First-principles data

We ran MACE-MPA-0 (machine-learned potential) on monoclinic Zn₄CaSr₃O₈ (Pm) and found that its B_0 is 84 GPa. When a sheet of Janus SnSSe (P3m1) (2 layers) is calculated with LDA (remark: doubtful), the E_vac − E_CBM is 5.84 eV. We ran r²SCAN+rVV10 on monoclinic CrNa₂F₄(0 1 0) (P2₁/c) (4.7 Å thick) and found that its total magnetic moment per atom is 0.57 μB per atom. We ran HSE06 on Ag substituting for Cu in SrAu4CuGa2 (R-3m) (1 in 4) and found that its electronic density of states near the Fermi level (within about 0.4 eV) is 0.311 states/eV per atom. We ran optB88-vdW on the point defect Zn(Au) in cubic AuPtTi₆ (Pm3̄) (1-in-4 replacement) and found that its electronic density of states near the Fermi level (within about 0.4 eV) is 1.209 states/eV per atom. We ran r2SCAN on the point defect Au(Co) in tetragonal Al₅CoSc (P4/mmm) (1-in-4 replacement) and found that its energy of substitution is 0.57 eV. When the neutral point defect V(Ga) (site 1 of 2) in orthorhombic GaInN₂ (Amm2) (32 atoms per supercell) is calculated with HSE06, the average outward displacement of the defect's nearest neighbors is 0.303 Å and the largest atomic shift in the host crystal is 0.336 Å. When the neutral point defect V(In) (4-fold site) in cubic In₇Co₃ (Im3̄m) (40 atoms per supercell) is calculated with PBEsol, the electronic density of states near the Fermi level (within about 0.4 eV) is 0.937 states/eV per atom, the spin polarization near E_F is -35.27 %, the total spin magnetic moment of the cell is 6.923 μ_B and the largest atomic spin magnetic moment is 0.920 μ_B. When the (11-20) surface of BaRhCu2 (R3m) (6.4 Å film) is calculated with LDA (remark: doubtful: it includes the strain energy of another functional's geometry), the E_surf is 1.38 J/m². We ran r2SCAN on Cr3Pt3Au2 (Cmmm) (remark: not the ground state) and found that its ρ_calc is 15.06 g/cm^3, its mean nearest-neighbour distance is 2.726 Å, its a-axis length is 7.685 Å, its b lattice parameter is 7.966 Å, its length of lattice vector c is 4.089 Å and its average distance between Pt and its 12 nearest neighbours is 2.814 Å. We ran r2SCAN on rhombohedral Ta₃C₂ (R3̄c) and found that its electronic density of states near the Fermi level (within about 0.2 eV) is 0.449 states/eV per atom. When monoclinic GaCd₂AgTe₄ (Pm) is calculated with r2SCAN, the B_0 is 41 GPa. We ran rVV10 on a two-dimensional structure of monoclinic SnSe₅ (C2/m) (4-layer) and found that its VBM depth below vacuum is 5.88 eV. When tetragonal CaBa₃(1 1 0) (P4/mmm) (6.8 Å thick) is calculated with TM, the workfunction is 2.45 eV. We ran r2SCAN on tetragonal MnCuCs₂Cl₆(1 0 0) (I4/mmm) (14.4 Å thick) and found that its E_surf is 0.17 J/m². We ran r2SCAN on the (0001) surface of Sn (P63/mmc) (3.8 Å film, hydrogen-capped) and found that its E_vac − E_CBM is 4.17 eV.